According to DFT (r2SCAN), Ga_Al in AlCrCu [P4/nmm] (1 out of 8) has an a of 2.945 angstrom, a lattice constant c of 8.502 angstrom, a doped-site bond distance d_avg, averaged over the 14 nearest neighbours of 2.697 angstrom and a change in average atomic volume of 0.008 %.
According to DFT (r2SCAN), Tl_In in BiInTe2 [R3m] (1 out of 7) has an a of 4.464 angstrom, a doped-site bond distance d_avg, averaged over the 6 nearest neighbours of 3.478 angstrom and a change in average atomic volume of 0.367 %.
At the r2SCAN+D3(BJ) level, Cl_S (site 1 of 3) in ordered ScSbS1.5Se1.5 [R3m] (1 out of 12) shows an a of 3.864 angstrom, a lattice constant c of 55.84 angstrom, a doped-site bond distance d_avg, averaged over the 3 nearest neighbours of 2.655 angstrom and a change in average atomic volume of 0.106 %.
At the DFT-PBEsol level, Al4Fe3Pt [P4/mmm] shows an a of 4.083 angstrom and a lattice constant c of 5.799 angstrom.
According to DFT (r2SCAN), AgCa5 [C2/m] has an a of 13.20 angstrom, a b lattice parameter of 3.854 angstrom and a lattice constant c of 9.450 angstrom.
According to DFT (r2SCAN), Ir3Y5 [Cc] has an a of 12.67 angstrom, a b lattice parameter of 11.01 angstrom and a lattice constant c of 6.267 angstrom.
According to hybrid DFT (HSE06), Ra2Sn [Fm-3m] has an a of 8.659 angstrom, a D_calc of 5.839 g/cm3, an average distance from each atom to its closest neighbor of 3.749 angstrom and a smallest interatomic separation of 3.749 angstrom.
According to DFT (r2SCAN), Al6Ni [R-3] has an a of 7.284 angstrom, a lattice constant c of 6.713 angstrom, a D_calc of 3.562 g/cm3, an average distance from each atom to its closest neighbor of 2.662 angstrom and a mean interatomic distance between nickel and its 12 nearest neighbouring atoms of 2.726 angstrom.
According to DFT (r2SCAN), Zn_Ga in GaRhRuTa [I-4m2] (1 out of 8) has an a of 4.170 angstrom, a lattice constant c of 6.743 angstrom, a doped-site bond distance d_avg, averaged over the 12 nearest neighbours of 2.767 angstrom and a change in average atomic volume of -0.130 %.
At the DFT (r2SCAN) level, Sn_In (site 7 of 8) in ordered InP0.5As0.375Sb0.125 [Cm] (1 out of 16) shows an a of 28.08 angstrom, a b lattice parameter of 4.333 angstrom, a lattice constant c of 7.420 angstrom, a doped-site bond distance d_avg, averaged over the 4 nearest neighbours of 2.686 angstrom and a change in average atomic volume of 0.853 %.
At the DFT (r2SCAN) level, Hf_Ta in GeTaW [P31m] (1 out of 9) shows an a of 7.064 angstrom, a lattice constant c of 3.337 angstrom, a doped-site bond distance d_avg, averaged over the 13 nearest neighbours of 2.959 angstrom and a change in average atomic volume of 0.683 %.
According to DFT (r2SCAN), Cu2HgSiSSe3 [Cm] has an a of 8.024 angstrom, a b lattice parameter of 8.052 angstrom, a lattice constant c of 6.668 angstrom and an angle between the a and c axes of the conventional cell of 126.5 deg.
According to DFT (r2SCAN), Zr_Hf (13-fold site) in Ge2Hf3Pd4Si2 [C2/m] (1 out of 9) has an a of 7.879 angstrom, a b lattice parameter of 13.24 angstrom, a lattice constant c of 3.984 angstrom, a doped-site bond distance d_avg, averaged over the 13 nearest neighbours of 2.960 angstrom and a change in average atomic volume of 0.206 %.
According to r2SCAN+D3(BJ), In substituting for Pt in SnPtS3Se [Cm] (1 in 6) has an a of 13.05 angstrom, a b lattice parameter of 3.641 angstrom, a lattice constant c of 6.328 angstrom, a doped-site bond distance d_avg, averaged over the 6 nearest neighbours of 2.646 angstrom and a change in average atomic volume of 0.325 %.
According to DFT (r2SCAN), AsBaPt2Sb [P2_1/m] has an a of 4.738 angstrom, a b lattice parameter of 4.678 angstrom, a lattice constant c of 10.26 angstrom, a D_calc of 10.58 g/cm3, an average distance from each atom to its closest neighbor of 2.765 angstrom and an angle between the a and c axes of the conventional cell of 91.54 deg.
At the DFT (r2SCAN) level, YSc3Sb4 [Cmmm] shows an a of 8.447 angstrom, a b lattice parameter of 11.95 angstrom, a lattice constant c of 4.227 angstrom, a D_calc of 5.534 g/cm3, an average distance from each atom to its closest neighbor of 2.958 angstrom and a mean interatomic distance between antimony and its 6 nearest neighbouring atoms of 2.988 angstrom.
At the DFT-PBEsol level, a slab cut parallel to the (11-20) plane of FGeSr (thickness ≈ 8 Å, indices referred to the ordered cell) shows an a of 7.044 angstrom, a b lattice parameter of 8.907 angstrom, an average distance from each atom to its closest neighbor of 2.445 angstrom and a thickness between the outermost atoms of 6.619 angstrom.
According to DFT (r2SCAN), AuNbRh [I4mm] has an a of 3.373 angstrom, a lattice constant c of 8.643 angstrom, a D_calc of 13.27 g/cm3, an average distance from each atom to its closest neighbor of 2.715 angstrom and a smallest interatomic separation of 2.685 angstrom.
At the DFT (r2SCAN) level, Ge_P in ordered Ga1.5Al1.5N2P [P-4m2] (1 out of 8) shows an a of 3.393 angstrom, a lattice constant c of 14.17 angstrom, a doped-site bond distance d_avg, averaged over the 4 nearest neighbours of 2.358 angstrom and a change in average atomic volume of 0.519 %.
According to DFT-PBEsol, a (001) film of Ni3Bi2Te2 (about 12 Å thick (on the ordered crystal's own axes)) has an a of 4.031 angstrom, a b lattice parameter of 12.27 angstrom, an average distance from each atom to its closest neighbor of 2.564 angstrom and a thickness between the outermost atoms of 9.112 angstrom.
According to DFT-PBEsol, Br_O (5-fold site) in orthorhombic lanthanum vanadium trioxide (1 out of 24) (remark: not the ground state) has an a of 5.609 angstrom, a b lattice parameter of 7.823 angstrom, a lattice constant c of 5.580 angstrom, a doped-site bond distance d_avg, averaged over the 2 nearest neighbours of 2.345 angstrom and a change in average atomic volume of 4.402 %.
At the hybrid DFT (HSE06) level, ordered CdS0.25Se0.5Te0.25 [Amm2] shows an a of 4.372 angstrom, a b lattice parameter of 8.757 angstrom and a lattice constant c of 12.36 angstrom.
According to DFT-PBEsol, Pd_Nb in hexagonal niobium diboride (1 out of 8) has an a of 3.094 angstrom, a lattice constant c of 3.336 angstrom, a doped-site bond distance d_avg, averaged over the 12 nearest neighbours of 2.494 angstrom and a change in average atomic volume of 1.230 %.
At the DFT (r2SCAN) level, Mo6Se8Sr [R-3] shows an a of 9.654 angstrom and a lattice constant c of 12.14 angstrom. As measured, it has a = 9.51, c = 12.07 Å (rhombohedral, hexagonal axes).
At the DFT (r2SCAN) level, C2Cr2MoNb [P4mm] shows an a of 3.082 angstrom, a lattice constant c of 7.089 angstrom, a D_calc of 7.814 g/cm3, an average distance from each atom to its closest neighbor of 2.012 angstrom and a mean interatomic distance between niobium and its 5 nearest neighbouring atoms of 2.179 angstrom.
According to DFT (r2SCAN), Cd substituting for Ga (14-fold site) in YRh4CuGa2 [P4/mmm] (1 in 8) has an a of 4.355 angstrom, a lattice constant c of 6.276 angstrom, a doped-site bond distance d_avg, averaged over the 14 nearest neighbours of 2.949 angstrom and a change in average atomic volume of 1.192 %.
At the DFT (r2SCAN) level, Si substituting for As in InGa3P3As [R3m] (1 in 4) shows an a of 3.941 angstrom, a lattice constant c of 39.38 angstrom, a doped-site bond distance d_avg, averaged over the 4 nearest neighbours of 2.477 angstrom and a change in average atomic volume of -0.500 %.
According to DFT (r2SCAN), Al_Si (4-fold site) in CoGe2PdSi2 [R3m] (1 out of 8) has an a of 3.934 angstrom, a lattice constant c of 20.42 angstrom, a doped-site bond distance d_avg, averaged over the 4 nearest neighbours of 2.498 angstrom and a change in average atomic volume of 0.462 %.
At the hybrid DFT (HSE06) level, CdNaO2Rb [C2/c] shows an a of 7.432 angstrom, a b lattice parameter of 10.12 angstrom, a lattice constant c of 6.091 angstrom, a D_calc of 4.638 g/cm3, an average distance from each atom to its closest neighbor of 2.371 angstrom and an angle between the a and c axes of the conventional cell of 127.8 deg.
At the r2SCAN+D3(BJ) level, S substituting for Te in PtTe [R-3m] (1 in 14) shows an a of 3.935 angstrom, a lattice constant c of 20.09 angstrom, a doped-site bond distance d_avg, averaged over the 3 nearest neighbours of 2.354 angstrom and a change in average atomic volume of -1.539 %.
According to DFT (r2SCAN), Ga2Ni5Pt [I4/mmm] has an a of 5.103 angstrom and a lattice constant c of 7.291 angstrom.
At the hybrid DFT (HSE06) level, B_Ga (site 1 of 3) in ordered Ga0.5Al0.5P0.25As0.75 [Cm] (B doping level: 12.5%) shows an a of 11.13 angstrom, a b lattice parameter of 7.879 angstrom, a lattice constant c of 9.649 angstrom, a doped-site bond distance d_avg, averaged over the 4 nearest neighbours of 2.134 angstrom and a change in average atomic volume of -3.037 %.